the reactant complex of the gas-phase abstraction Rh(MeCp)(chd) + NH2 → Rh(cyclo[CH2CHCHCHCHCH])(MeCp) + NH3, doublet; chd: 1,3-cyclohexadiene; ωB97X-D3(BJ); entropy relative to the separated reactants at 298 K and 1 bar: -145.4 J/(mol K); r_Rh–N (extra reactant–reactant bond): 1.92 Å; Mayer bond order of the additional Rh–N bond between the two reactants: 0.90; total Hirshfeld charge of the reactant 1 fragment: 0.19 e; net spin population (α − β) on the first reactant moiety: 0.71
hexagonal lanthanum(III) oxide (space group P-3m1), C_La defect, net spin 2 μB at charge -3 and 1 μB at charge -4; r2SCAN (remark: the same atoms are lower as another defect; the host also self-traps holes; such values missed their lab check); spectral width of the emission at T = 0 K (h⁺ capture, initial q = -4): 0.45 eV
amorphous multicomponent oxide with In, Ga and Zn cations in a mole ratio of 2:3:1, Ga atom (bonded to 5 O; 3.54 Å from the defect) at an O vacancy holding one H (charge +1; as H on metal; the missing O was bonded to 1 In, 2 Ga and 1 Zn; nearest metals Ga at 2.0 Å, Zn at 2.1 Å, In at 2.3 Å, Ga at 2.4 Å and Ga at 3.4 Å); r2SCAN (remark: such values missed their lab check; a learned potential made the glass; includes a lasting rearrangement of the glass); C_Q(⁷¹Ga): -7.1 MHz; EFG asymmetry parameter η: 0.66
clean Ni(111), ordered monolayer of the amine C8H19N (R-NH2 → RNH2*, R = octyl), 4.81 molecules per nm², 1 per cell; BEEF-vdW on rev-vdW-DF2 geometries (remark: not checked against measurements; uncertain by about 0.2 μB); adsorbate-induced shift in the spin moment of the FM slab: -0.2 μB per molecule
In-substituted polar orthorhombic ZrO2 with In on 6.25% of cation sites and 1.56% of the O sites vacant to compensate it, (111) film at -2% biaxial strain, one quasi-random Zr30In2O63 cell, lowest unconstrained path found for polarization reversal in 32 formula units; r2SCAN+rVV10 (remark: not checked against measurements); switching barrier E_b: 16.9 meV per formula unit
amorphous indium-zinc oxide (1:5 In:Zn), O atom (bonded to 4 Zn; 2.75 Å from the defect) at an O vacancy with one H 2.7 Å away (charge -1; as H on metal; the missing O was bonded to 4 Zn; the metals nearest to the vacant site are Zn at 1.6 Å, Zn at 1.7 Å, Zn at 1.7 Å, Zn at 2.8 Å and Zn at 3.1 Å); r2SCAN (remark: such values missed their lab check; a learned potential made the glass; metals trap two of the electrons, and in HSE06 such forms are almost never as stable as charge +1; the sign means little, as η is near 1); ¹⁷O C_Q: 0.97 MHz; EFG asymmetry parameter η: 0.94
Ge(100)-(2×1) with coadsorbed SH and H (one pair per dimer, all SH along one edge of the dimer row), band of the S-H stretch of weakly hydrogen-bonded SH bonded to Ge (3 modes per cell), 1.3 nm² cell; rev-vdW-DF2; average length of the bonds undergoing the stretching vibration: 1.363 Å
amorphous multicomponent oxide with In, Ga and Zn cations in a mole ratio of 3:1:2, In atom (bonded to 5 O; 3.77 Å from the defect) at interstitial H (charge +1; as a hydroxyl; nearest metals Zn at 2.5 Å, In at 2.5 Å, In at 2.8 Å, In at 2.9 Å and Ga at 2.9 Å); r2SCAN (remark: not checked against measurements; a learned potential made the glass; without the cell's charged background, about 0.2 eV higher per unit of positive charge; with the core hole its sign may differ); initial-state ΔBE(In 1s) vs. the In mean in the defect-free film: 0.29 eV; initial-state contribution to the In 1s binding energy shift, referenced to the same atom with no defect present: 0.04 eV
homogeneous gas-phase protolytic reaction between SiBr4 and CH3CH(CH3)OH producing SiBr3OCH(CH3)2 and HBr; ωB97M-V//ωB97X-D3(BJ); Eckart tunneling correction factor for the highest transition state at 100 °C: 1; Eckart tunneling correction factor for the highest transition state at 200 °C: 1; Eckart tunneling correction factor for the highest transition state at 300 °C: 1; Eckart tunneling correction factor for the highest transition state at 400 °C: 1
bare AlN(10-10), ordered monolayer of the phosphonic acid C11H26NO3P (R-PO(OH)2 → RPO3H* + H*, R = 11-aminoundecyl, H* on a surface anion), 3.24 molecules per nm², 1 per cell; rev-vdW-DF2 (remark: not checked against measurements; protons moved, so the layer isn't quite the equation's product); ΔE_rxn per molecule (vs uncoated surface + gas, negative if favourable): -7.37 eV; reaction energy per unit area relative to the uncoated surface and gas-phase molecules (negative = favorable): -23.9 eV/nm²
amorphous In-Ga-Zn oxide (In:Ga:Zn = 3:2:1), O atom (bonded to 2 In and 1 Ga; 2.56 Å from the defect) at an O vacancy holding two H (charge 0; as two H on metals; the missing O was bonded to 2 In and 1 Ga; nearest metals Ga at 2.0 Å, In at 2.0 Å, In at 2.2 Å, Ga at 3.2 Å and Ga at 3.4 Å); HSE06 on r2SCAN geometries (remark: such values missed their lab check; a learned potential made the glass); ¹⁷O C_Q: 4.76 MHz
reaction Ni(iPr-amd)2(g) + 2 SiH4(g) → NiSi2(s) + 2 CH3CH(CH3)NCHCH3(g) + 2 CH3CN(g) + C2H2(g) + 6 H2(g), iPr-amd: N,N'-diisopropylacetamidinate; optB88-vdW//rev-vdW-DF2 (remark: this method missed its lab check, putting depositions too far uphill); ΔE_rxn (electronic): 4.19 eV; reaction free energy at 200 °C with each gas at 1 bar: -2.32 eV; reaction free energy at 300 °C with each gas at 1 bar: -3.47 eV; reaction free energy at 400 °C with each gas at 1 bar: -4.63 eV
gaseous IrCp(NCMe), name: (acetonitrile)(cyclopentadienyl)iridium; ωB97M-V//ωB97X-D3(BJ); ground-state spin multiplicity (2S + 1): 1
Ga atom dissolved interstitially in amorphous Al3O3N, charge 0, mean over cells' lowest sites; PBEsol on r2SCAN geometries (remark: not checked against measurements; a learned potential made the glass; charge or spin leaves the guest in some cells); dissolution energy relative to bulk Ga: 2.41 eV; incorporation energy relative to an isolated Ga atom: -0.65 eV
CoCp2 adsorbed on bare GaAs(110), coverage 0.74 per nm², intact; HSE06-D3//r2SCAN+rVV10 (remark: the same calculation in r2SCAN+rVV10 missed its lab check); adsorption energy (negative if bound): -1.05 eV
amorphous gallium-zinc oxide (1:5 Ga:Zn), O atom (bonded to 1 Ga and 2 Zn; 3.06 Å from the defect) at an O vacancy (charge +2; the missing O was bonded to 1 Ga and 3 Zn; nearest metals Zn at 2.0 Å, Zn at 2.4 Å, Zn at 2.6 Å, Ga at 2.6 Å and Zn at 3.0 Å); LAK on r2SCAN geometries (remark: such values missed their lab check; a learned potential made the glass); ¹⁷O C_Q: 2.67 MHz
clausthalite (lead(II) selenide), Sb_Se defect, with the pure elements as reservoirs; HSE06 (remark: not checked against measurements); defect formation energy with E_F halfway between the VBM and CBM: 1.67 eV; ground-state defect charge for E_F − E_V = E_g/2: -1 e; formation energy in the 0 charge state with the Fermi level at the valence band maximum: 2.00 eV; formation energy in the -1 charge state with the Fermi level at the valence band maximum: 2.03 eV
amorphous gallium-zinc oxide (2:1 Ga:Zn), Ga atom (neighbours O at 1.84, 1.87 and 1.87 Å; H at 1.56 Å; nearest metal Zn at 3.08 Å; 1.56 Å from the defect) at an O vacancy holding one H (charge +1; as H on metal; the missing O was bonded to 2 Ga and 1 Zn; nearest metals Ga at 1.8 Å, Zn at 2.1 Å, Ga at 2.7 Å, Ga at 3.6 Å and Ga at 3.6 Å); HSE06 on r2SCAN geometries (remark: such values missed their lab check; a learned potential made the glass); C_Q(⁷¹Ga): -19.8 MHz; EFG asymmetry parameter η: 0.27
clean Mo(110), surface Mo atom (bonded to 10 Mo, and to Al of the adsorbate; level with the adsorbate-free surface's top heavy atom; one of 2 alike) beside reacted AlMeCl2 (split into CH3Al (on Mo) and 2 × Cl (on Mo)), coverage 0.89 per nm²; RPBE ΔSCF on r2SCAN+rVV10 geometries (remark: its lab check passed, but had no case like this; other products may be lower); Mo 3d5/2 binding energy (referenced to the Fermi level, calibrated to one measured line): 227.55 eV; molybdenum 3d5/2 core-electron binding energy shift (ΔCEBE) from the same level in the substrate: -0.34 eV
Si2H6* → 2 SiH3* on mixed Ni/Si-terminated NiSi(111) with 2.6 PF3/nm² preadsorbed, 1.16 nm² cell; harmonic transition-state theory on r2SCAN+rVV10//rev-vdW-DF2 (remark: the same calculation in rev-vdW-DF2 missed its lab check on clean surfaces' barriers; the surface itself rearranges; the layer rearranges into a higher form than its reference, and a lower one may exist; any barrier to entering the layer is left out); log10 of the reactive uptake coefficient at 300 °C, excluding site blocking by the layer: -6.1
Ru2Al3 (space group I4/mmm), Ir migration by the vacancy mechanism, on Al's site, paired with a vacancy of Al; optB86b-vdW on r2SCAN geometries (remark: the same calculation in r2SCAN missed its lab check; an upper bound); diffusion activation energy at constant vacancy concentration: 0.56 eV
amorphous indium-zinc oxide (1:3 In:Zn), O atom (neighbours Zn at 1.94 Å (which has 4 O), Zn at 1.99 Å (4 O), Zn at 2.06 Å (4 O), Zn at 2.07 Å (4 O); 3.94 Å from the defect) at an O vacancy (charge 0; the missing O was bonded to 4 Zn; nearest metals Zn at 1.2 Å, Zn at 1.5 Å, Zn at 2.6 Å, Zn at 3.0 Å and Zn at 3.0 Å); HSE06 ΔSCF on r2SCAN geometries (remark: not checked against measurements; a learned potential made the glass; it may ionize in a larger cell; includes a lasting rearrangement of the glass); ΔE_B(O 1s) with respect to the pristine-film O average: 0.11 eV
β-phase Si3N4(0001) bearing NH2 and NH at 6.0 and 6.0 per nm², after addition of HCl at 2.7 per nm², one impact of a neutral 25 eV Ar atom, incident along the normal, aimed at a point 0.1 Å from the highest Si atom, on a line that passes 1.66 Å from H 4.3 Å above the top and 1.73 Å from N 3.3 Å above the top, slab at 0 K, depths below the host's highest atom, negative above it; r2SCAN molecular dynamics (remark: one trajectory, not a mean); projectile depth at 37.7 fs: -2.98 Å; projectile depth at 44.3 fs: -2.37 Å; projectile depth at 54.4 fs: -1.56 Å; projectile depth at 71.3 fs: -0.83 Å; projectile depth at 137.3 fs: 0.59 Å; projectile depth at 242 fs: -0.41 Å
molybdenum mononitride (MoN) (space group Pnma), F_i diffusion; PBEsol on rescaled r2SCAN geometries (remark: not checked against measurements; the small cell strains the saddle, raising its energy); migration energy for three-dimensional diffusion excluding zero-point energy: 2.69 eV; activation energy for three-dimensional migration including r2SCAN zero-point energy: 2.67 eV